According to HSE06, an interstitial Hf atom in CuAu-I ordered In0.5Ga0.5As [P-4m2] (ordered phase of the alloy, lowest-energy point on the hopping path) (remark: a rival form or path lies close; not checked against measurements) has a lowest principal value of the force dipole tensor at defect charge q = +2, Fermi level at the top of the valence band (positive when it dilates the crystal) of 8.8 eV, a middle eigenvalue of the elastic dipole tensor, charge state +2, EF at the valence band maximum (positive for lattice expansion) of 15.3 eV and a highest elastic dipole principal value for the defect with charge +2, Fermi level at the top of the valence band (expansion positive) of 17.4 eV.

At the rev-vdW-DF2 level, the reaction Al(EtCp)I* → AlI* + (EtCp)* on Al/Ir-terminated IrAl(110) shows a TS Al···C distance (bond cleavage) of 2.50 Å, a magnitude of the imaginary frequency at the transition state in the rigid-slab approximation of 81 cm⁻¹, a net charge on the adsorbate at the saddle point (Bader partitioning) of 0.65 e and a zero-point energy correction to the forward activation energy of -0.01 eV.

According to rev-vdW-DF2, the reaction CH3CO* → CH2CO* + H* on Ir(211) (remark: this method missed its lab check) has an activation energy from the adsorbed reactant of 1.00 eV.

At the r²SCAN level, the antiphase boundary with (110) as its boundary plane in zinc sulphide [F-43m] (hole-doped to 10×10²⁰ free carriers/cm³, after lateral sliding from ideal registry) (remark: not checked against measurements) shows a fault energy per unit area of 2121 mJ/m².

According to RPBE on rescaled r2SCAN geometries, the Al-Ti complex formed by replacing two Cu atoms with one Al and one Ti in copper [Fm-3m] (cell with 108 lattice sites, actual separation 3.55 Å, nominal site separation 3.57 Å, 4 mutual host neighbours) (remark: the same calculation in r2SCAN missed its lab check on indium's pairs in Cu and Ag) has a binding energy of the complex (positive if association is favoured) of 0.046 eV.

According to HSE06 on r2SCAN geometries, an O atom (bonded to 2 In and 1 Ga at 1.82 to 2.21 Å) in a-InGaZnO4 (cooling rate 270 K/ps) (pristine, quenched model 7) (remark: such values missed their lab check; a learned potential made the glass) has an electric quadrupole coupling constant C_Q of the O-17 nucleus of 4.04 MHz.

According to r2SCAN+rVV10, the reaction Ru(chd)(CO)3 → Ru(chd)(CO)2* + CO* (Ru(chd)(CO)3 = tricarbonyl(1,3-cyclohexadiene)ruthenium) at a full inhibitor layer of bis(dimethylamino)dimethylsilane (bound by SiMe2(NMe2)2 → SiC6H17N2* + ½ H2; 1.9 per nm²) on clean Ru(0001) surface (cell footprint 1.57 nm²) (remark: not checked against measurements; the inhibitors move aside, over an unknown barrier; the top may be a constrained point on the way into the layer) has a transition-state energy relative to the separated reactants of 0.35 eV and a ΔETS = ETS(with inhibitor) − ETS(without inhibitor), best site on each surface of 4.42 eV.

At the transition-state theory on r2SCAN+rVV10 level, MoO2Cl2 adsorbed on a full inhibitor layer of acetic acid (bound by AcOH + OH* → C2H3O2* + H2O; 6.7 per nm²) on OH-terminated amorphous HfO2 (6.7 OH nm⁻²) (surface cell area 1.19 nm², p = 10 Pa) (remark: not checked against measurements; one patch of a glass that a learned potential made; with estimated vibrations) shows a log₁₀ of the equilibrium fractional surface coverage of the undissociated molecule at 400 °C, reactions excluded of -6.0.

At the PBEsol on HSE06 geometries level, a Si-on-Ga substitution complexed with a Ga vacancy in β-gallium(III) oxide [C2/m] (charge -1, spin 1/2, on the Ga site with 4 O at a mean 1.84 Å and the Ga site with 4 O at a mean 1.84 Å, about Cs symmetry, nucleus: O with 3 Ga at 1.84 to 1.95 Å, 2.47 Å from the atom with the most spin) (remark: this charge is never the stable one) shows an a_iso(¹⁷O) of -2.84 MHz, an anisotropic part b of the ¹⁷O hyperfine interaction (A∥ = a_iso + 2b) of -10.0 MHz, an oxygen-17 quadrupole coupling constant (QCC) of 5.44 MHz and an integrated spin magnetization in the atom's Voronoi volume of 0.059 electrons.

According to PBEsol on rescaled r2SCAN geometries, a suspended (100)-oriented film, 2.37 nm in thickness, of molybdenum [Im-3m] (15 atomic layers thick, [011] transport direction, T = 300 K) (remark: not checked against measurements) has a G_ball/W (ΔEF = -0.2 eV) of 25.3 G₀/nm, a G_ball/W (ΔEF = -0.1 eV) of 24.8 G₀/nm, a G_ball/W (ΔEF = +0.1 eV) of 26.1 G₀/nm and a G_ball/W (ΔEF = +0.2 eV) of 28.5 G₀/nm.

At the transition-state theory on rev-vdW-DF2//r2SCAN+rVV10 level, the reaction O-H* + Ru(chd)(CO)3 → O-Ru(CO)3(chd·H)* (Ru(chd)(CO)3 = tricarbonyl(1,3-cyclohexadiene)ruthenium) at a full inhibitor layer of bis(dimethylamino)dimethylsilane (bound by SiMe2(NMe2)2 + H* → SiC4H12N* + C2H7N; 0.7 per nm²) on SiOCH model surface of methylated a-SiO2 (2.8 Si-CH3/nm², 1.4 OH/nm²) (surface cell area 1.45 nm², p = 10 Pa) (remark: not checked against measurements; from a constrained structure, not a true saddle; one patch of a glass that a learned potential made; the slab may have a lower form; with estimated vibrations) shows a log10 k_fwd (k_fwd in s⁻¹, adsorbed reactant) at 250 °C of -20.1.

At the HSE06 on r2SCAN+rVV10 geometries level, tetragonal ZrO2:Ce (P42/nmc, Ce at 6.25% of cations) (εxx = εyy = -3% referred to the polar phase's (001) plane, this phase's own lowest-energy orientation, one SQS realization, Zr30Ce2O64) (remark: not checked against measurements) shows a calculated band gap Eg (counting any defect levels) of 4.3 eV.

At the r²SCAN level, Ca on Si's site in zinc-blende GeSi [F-43m] (ordered model, neutral, Ca relaxed off the site) (remark: rough, as its electronic state depends on the k-points; rough, as an atom is too loosely held to be harmonic; sensitive to a small gap between the defect's levels) shows a Ca–Ge stretching force constant for the 2 nearest Ge atoms among the neighbors of Ca and of its initial site of 4.8 eV/Å² and a k_stretch(Ca–Ge) for the 3rd–4th closest Ge to Ca among those adjacent to it or to its initial site of 4.0 eV/Å².

According to r²SCAN, Cr on Ru's site at the antiphase boundary on (112) in RuAl [Pm-3m] (with a shift of 1/2[11-1], after sliding sideways from the ideal structure) has a local magnetic moment on Cr in the site adjacent to the fault plane of 2.40 μ_B and a m_Cr away from the fault (bulk-like site) of 3.12 μ_B.

According to r²SCAN, As substituting for Ga at a prismatic stacking fault (PSF) on (11-20) in gallium(III) nitride [P63mc] (fault vector 1/2[1-101], defect charge q = 0) (remark: not checked against measurements) has a ΔE_seg (site adjacent to the fault plane, nearest position, negative = segregation favored) of -1.233 eV.

At the transition-state theory on rev-vdW-DF2 level, an individual molybdenum adatom on the surface of monolayer 1T-SnS2 (remark: the same calculation in r2SCAN+rVV10 missed its lab check on barriers; functionals disagree on its spin; the prefactor is assumed, and may be tenfold off) shows a hopping rate per path in the easiest direction at 25 °C of 4.5e-17 s⁻¹, a hopping rate per path in the easiest direction at 100 °C of 4e-11 s⁻¹, a hopping rate per path in the easiest direction at 250 °C of 0.00027 s⁻¹ and a hopping rate per path in the easiest direction at 400 °C of 1.7 s⁻¹.